A Rh atom occupying an In lattice site in wurtzite InN (#186) (at chemical potentials of -1.58 eV (Rh) and 0 eV (In) with respect to the elemental reference phases) was studied in r²SCAN with HSE06 band edges (remark: an unsure finite-size correction; not converged with the cell's size; not checked against measurements), where its formation energy at the VBM for charge state +3 equals 2.73 eV. Within HSE, a Ge atom occupying a B lattice site in c-BAs (spin state with total moment 0 μB for defect charge +1 and 1 μB for defect charge 0) is found to have a charge-state transition level (+/0) referenced to the VBM of 1.80 eV and a charge-state transition level (+/0) under the CBM of 0.02 eV. Within harmonic transition-state theory on r²SCAN+rVV10//rev-vdW-DF2, O₃* → O₂* + O* on Ir(111) with 1.9 hfac ligands per nm² preadsorbed (1.61 nm² cell, hfac: hexafluoroacetylacetonate) (remark: the same calculation in rev-vdW-DF2 missed its lab check on clean surfaces' barriers; no saddle, as the path falls straight to the products) is found to have a 300 °C reverse rate constant per site at unit coverages, log10(k/s⁻¹) of -5.7 and a log10 of the probability of reaction per impinging gas molecule at 300 °C, provided the layer does not block it of 0.0. An O atom (bonded to 1 In and 2 Ga; 3.86 Å from the defect) at an O vacancy holding two H (charge +2; as one H on metal and a hydroxyl; the missing O was bonded to 1 In and 2 Ga; nearest metals Ga at 1.8 Å, Ga at 2.0 Å, In at 2.6 Å, In at 3.3 Å and In at 3.3 Å) in amorphous In-Ga oxide (In:Ga = 2:1) was studied in r²SCAN (remark: not checked against measurements; a learned potential made the glass; includes a lasting rearrangement of the glass; without the cell's charged background, about 0.2 eV higher per unit of positive charge; with the core hole its sign may differ), where its O 1s BE shift (initial state only) vs. mean O BE of the defect-free film equals -0.02 eV and its initial-state ΔBE(O 1s) vs. the same atom without the defect equals -0.02 eV. Within r²SCAN on HSE06 geometries, a vacancy of O next to a vacancy of O in ZrSiO4 (I41/amd) (charge -1, spin 1/2, about C2 symmetry, nucleus: O with 1 Si at 1.62 Å and 2 Zr at 2.13 to 2.26 Å, 3.96 Å from the atom with the most spin, mean of 2 alike) (remark: this charge is never the stable one) is found to have a local spin population from Voronoi analysis of 0.019 electrons. Within r²SCAN+rVV10, a Cl atom (bonded to Si) of intact adsorbed SiHCl3 on hydroxylated monoclinic ZrO₂(1̄11) surface (4.5 bridging OH/nm²) (coverage = 0.75/nm2) (remark: at best metastable, as a reacted form is lower; a bond of the surface opens) is found to have a bond length d(Cl-Si) of 2.13 Å and a height h above the top non-H atom of the adsorbate-free slab of 2.9 Å. A Hf atom occupying a La lattice site neighboring a vacant O site in A-type La₂O₃ (charge 0, spin 1/2, on the O site with 4 La at a mean 2.39 Å, about Cs symmetry, nucleus: La with 6 O at 2.37 to 2.79 Å, with the most spin, mean of 2 alike) was studied in HSE (remark: hardly checked against measurements for such a metal; this charge is never the stable one; the orbital term is left out, and may be large; the isotropic part lacks core polarization), where its smallest-magnitude principal value of the ¹³⁹La hyperfine tensor equals 11.7 MHz, its middle eigenvalue of the ¹³⁹La hyperfine interaction tensor (ordered by absolute value) equals 28.4 MHz and its eigenvalue of the ¹³⁹La hyperfine interaction tensor with the largest absolute value equals 31.2 MHz. Within optB86b-vdW on r²SCAN geometries, a La atom occupying an Al lattice site in CuAl₂ (#140) (chemical-potential range limited by precipitation of the pure elements or by vacancies forming spontaneously, without other compounds as competing phases) (remark: not checked against measurements) is found to have a heat of solution of bulk lanthanum at the Cu-rich limit of -0.33 eV and a heat of solution of bulk lanthanum at the Al-rich limit of -0.09 eV. rock salt AlN with Mg on 37.5% of the cation sites and W on 12.5% of the cation sites (stress-free, one quasi-random Al24Mg18W6N48 cell) was studied in r²SCAN+rVV10, where its effective number of nearest neighbors of N equals 5.5 and its average bond length of N equals 2.071 Å. A Mg atom occupying a Hf lattice site neighboring an interstitial H atom in ordered Hf₀.₅Zr₀.₅O₂ (#7) (polar orthorhombic phase, Hf and Zr in alternate (001) planes, charge 0, spin 1/2, about C1 symmetry, nucleus: H with 1 O at 0.98 Å, 1 Mg at 2.14 Å and 1 Zr at 2.54 Å, part of the defect, 2.98 Å from the atom with the most spin) was studied in PBEsol on HSE06 geometries (remark: this charge is never the stable one), where its A_iso(¹H) equals -0.32 MHz, its ¹H anisotropic hyperfine constant b (A∥ = a + 2b) equals 1.76 MHz and its local spin population from Voronoi analysis equals 0.000 electrons. Rh(100): cyclo[C(O)CHCH₂CHCHCHCHCH]* → cyclo[C(O)CCH₂CHCHCHCHCH]* + H* was studied in r²SCAN+rVV10//rev-vdW-DF2 (remark: the same calculation in rev-vdW-DF2 missed its lab check), where its forward barrier Ea,fwd, referenced to the adsorbed reactant equals 1.03 eV. F₂/Ni(111), clean surface (coverage 1.20 per nm², reacted: split into 2 × F (on Ni), 1 F-F bond opened) was studied in RPBE, where its shortest bond length between an F atom of the adsorbate and an Ni atom of the surface equals 2.02 Å. The reaction Ta-N + CH3OH → Ta-OCH3 + H-N of one molecule with one Ta-N bond in Ta₃N₅ with an amorphous structure (one typical site: 2.04 Å bond, attacked Ta with 6 N neighbors, leaving N with 4 Ta neighbors, angles to the bond 99°, 112° and 127°) was studied in r²SCAN on r²SCAN+rVV10 geometries (remark: the same calculation in r2SCAN+rVV10 missed its lab check on reaction energies; a learned potential made the glass; other bonds change too; the search is unsure in glasses with a metal; the molecule splits at another bond first; the attacked bond doesn't fully break), where its energy of reaction from the separated gas molecule and glass, negative when energetically favored equals 1.66 eV. the product complex of the gas-phase protolysis Hf(N(CH₃)₂)4 + CH₃OH → Hf(N(CH₃)₂)3(CH₃O) + HN(CH₃)₂ (singlet state) was studied in PBE0-D3(BJ)//ωB97X-D3(BJ) (remark: not checked against measurements), where its enthalpy change from the free reactants at 298 K equals -129.5 kJ/mol. CH₂CC on the Al-terminated (101̄1) surface of Ni₂Al₃ was studied in rev-vdW-DF2, where its net charge of the adsorbed species by Bader analysis equals -2.73 e, its adsorption-induced work function change at a coverage of one adsorbate per 1.21 nm² equals 0.16 eV and its highest harmonic wavenumber of the adsorbate equals 3051 1/cm. the saddle point for the gas-phase Ga(CH₃)₃ + CH₃SH → Ga(CH₃S)(CH₃)₂ + CH₄ protonolysis reaction (reaction path with 2S+1 = 1) was studied in ωB97X-D3(BJ), where its imaginary frequency magnitude equals 1264 1/cm, its length of the extra gallium-hydrogen bond connecting the two reaction partners equals 1.87 Å, its order of the additional gallium-hydrogen bond between the two reacting species from Mayer analysis equals 0.13 and its net charge of the first reactant fragment from Hirshfeld population analysis equals -0.01 e.